Calculated properties

We ran DFT-LDA on hexagonal Al1 Rh3(0001) surface (P63/mmc) (6.5 Å film) (remark: doubtful: it includes the strain energy of another functional's geometry) and found that its E_surf is 2.42 J m⁻².